Simulation summary

HSE run on Mg6SnSiNF (space group F-43m, cubic), -1.6% uniaxial strain along [111] finished: computed band gap = 0.00 eV
r2SCAN+rVV10 run on Ti3Pb (space group Cmcm) finished: volume = 18.2 Å³/atom
PET-OMat-S (machine-learned potential) run on Co4CdIn3 (space group P4/mmm) finished: volume = 15.2 Å³/atom
GGA-PBEsol run on Fe5Pt4 (space group I4/mmm, tetragonal), no spin finished: volume = 12.2 Å³/atom
r²SCAN run on RuZr5N5 (space group C2/m, monoclinic), +3% uniaxial strain along [100], other dimensions held finished: density of states within about 0.4 eV of the Fermi level = 0.531 states/eV per atom, uniaxial stress, positive in tension = 9.118 GPa
GGA-PBEsol run on In3Al2Sb3As2 (space group Cm, monoclinic) finished: volume = 29.5 Å³/atom
r²SCAN run on Mn5Ni6Si (space group Immm, orthorhombic) finished: net moment = 1.93 μB/atom
GGA-PBEsol run on CrFe5Pd (space group R3m) finished: net moment = 1.08 μB/atom
HSEsol run on MgIrSn2 (space group Cmcm, orthorhombic) finished: density of states within about 0.2 eV of the Fermi level = 0.225 states/eV per atom
r²SCAN run on AgAlSe2 (space group P-4m2, tetragonal), -3% biaxial strain in the (001) plane finished: computed smallest direct gap = 1.411 eV; vs experiment: unstrained AgAlSe2 (chalcopyrite, I-42d): band gap 2.55 eV
GGA-PBEsol run on Mn5Cr (space group Cmmm, orthorhombic) finished: volume = 10.6 Å³/atom
r²SCAN run on GaAl6Sb4As3 (space group R3m, rhombohedral), +3% biaxial strain in the (0001) plane finished: volume = 27.7 Å³/atom